Calculated properties

Formula & Space group & Functional & Result \\
\hline
HgCdGe$_{2}$O$_{6}$ & C2/c, No. 15 & DFT (r2SCAN) & m*$_{DOS}$ (electrons) 0.36 m₀; 300 K effective density of conduction-band states N$_{C}$ 5.5e+18 cm⁻³; energy distance from the lowest conduction band to the next 2.48 eV; valence-band hole effective mass 3.9 m₀; m$_{h}$* (DOS) 5.8 m₀; effective DOS N$_{v}$ (T = 300 K) 3.5e+20 cm⁻³ \\
Ca$_{2}$ZnRhO$_{6}$ & P2$_{1}$/c, No. 14 & DFT (r2SCAN) & m*$_{DOS}$ (electrons) 3.9 m₀; 300 K effective density of conduction-band states N$_{C}$ 2e+20 cm⁻³; energy difference from the first conduction band to the next with the same spin 0.03 eV; valence-band hole effective mass 4.4 m₀; m$_{h}$* (DOS) 5.4 m₀; effective DOS N$_{v}$ (T = 300 K) 3.1e+20 cm⁻³ \\
Na$_{2}$MgS$_{2}$ & Ibam, No. 72 & DFT (r2SCAN) & m*$_{DOS}$ (electrons) 0.30 m₀; 300 K effective density of conduction-band states N$_{C}$ 4.2e+18 cm⁻³; energy distance from the lowest conduction band to the next 1.29 eV; valence-band hole effective mass 2.2 m₀; m$_{h}$* (DOS) 5.6 m₀; effective DOS N$_{v}$ (T = 300 K) 3.3e+20 cm⁻³ \\
VO2F & P31 & DFT (r2SCAN) & m*$_{DOS}$ (electrons) 16 m₀; 300 K effective density of conduction-band states N$_{C}$ 1.6e+21 cm⁻³; energy distance from the lowest conduction band to the next 0.00 eV; valence-band hole effective mass 5.5 m₀; m$_{h}$* (DOS) 16 m₀; effective DOS N$_{v}$ (T = 300 K) 1.6e+21 cm⁻³ \\
NaSc2UO6 & R3 & r2SCAN+U & m*$_{DOS}$ (electrons) 12 m₀; 300 K effective density of conduction-band states N$_{C}$ 1e+21 cm⁻³; energy difference from the first conduction band to the next with the same spin 0.06 eV; energy separation to the opposite-spin conduction band minimum 0.31 eV; m$_{h}$* (DOS) 27 m₀; effective DOS N$_{v}$ (T = 300 K) 3.5e+21 cm⁻³ \\
NiAl$_{2}$Cl$_{8}$ (nickel tetrachloroaluminate) & C2/c, No. 15 & r2SCAN+U+rVV10 & m*$_{DOS}$ (electrons) 20 m₀; 300 K effective density of conduction-band states N$_{C}$ 2.2e+21 cm⁻³; energy difference from the first conduction band to the next with the same spin 0.00 eV; valence-band hole effective mass 6.7 m₀; m$_{h}$* (DOS) 6.3 m₀; effective DOS N$_{v}$ (T = 300 K) 4e+20 cm⁻³ \\
KLiZrO$_{3}$ & Cmcm, No. 63 & DFT (r2SCAN) & m*$_{DOS}$ (electrons) 2.7 m₀; 300 K effective density of conduction-band states N$_{C}$ 1.1e+20 cm⁻³; energy distance from the lowest conduction band to the next 1.09 eV; valence-band hole effective mass 4.0 m₀; m$_{h}$* (DOS) 13 m₀; effective DOS N$_{v}$ (T = 300 K) 1.1e+21 cm⁻³ \\
Cs2Rb3F5 & C2/m & DFT (r2SCAN) & m*$_{DOS}$ (electrons) 0.50 m₀; 300 K effective density of conduction-band states N$_{C}$ 8.9e+18 cm⁻³; energy distance from the lowest conduction band to the next 1.20 eV; valence-band hole effective mass 19 m₀; m$_{h}$* (DOS) 19 m₀; effective DOS N$_{v}$ (T = 300 K) 2.1e+21 cm⁻³ \\
RbInIBr & P4/mmm, No. 123 & r2SCAN+rVV10 & m*$_{DOS}$ (electrons) 0.68 m₀; 300 K effective density of conduction-band states N$_{C}$ 1.4e+19 cm⁻³; energy distance from the lowest conduction band to the next 0.62 eV; valence-band hole effective mass 0.34 m₀; m$_{h}$* (DOS) 0.59 m₀; effective DOS N$_{v}$ (T = 300 K) 1.1e+19 cm⁻³ \\
KPuO(PO$_{4}$) & C2/c, No. 15 & DFT (r2SCAN) & m*$_{DOS}$ (electrons) 8.4 m₀; 300 K effective density of conduction-band states N$_{C}$ 6.1e+20 cm⁻³; energy difference from the first conduction band to the next with the same spin 0.16 eV; energy separation to the opposite-spin conduction band minimum 1.38 eV; valence-band hole effective mass 6.3 m₀; m$_{h}$* (DOS) 11 m₀ \\
ErPaV$_{2}$O$_{8}$ & I-4, No. 82 & DFT (r2SCAN) & m*$_{DOS}$ (electrons) 9.7 m₀; 300 K effective density of conduction-band states N$_{C}$ 7.5e+20 cm⁻³; energy difference from the first conduction band to the next with the same spin 0.09 eV; energy separation to the opposite-spin conduction band minimum 0.51 eV; valence-band hole effective mass 4.3 m₀; m$_{h}$* (DOS) 2.7 m₀ \\
Sr2CoPdO5 & Cmc21 & r2SCAN+U & m*$_{DOS}$ (electrons) 3.3 m₀; 300 K effective density of conduction-band states N$_{C}$ 1.5e+20 cm⁻³; energy difference from the first conduction band to the next with the same spin 0.31 eV; valence-band hole effective mass 10 m₀; m$_{h}$* (DOS) 7.6 m₀; effective DOS N$_{v}$ (T = 300 K) 5.2e+20 cm⁻³ \\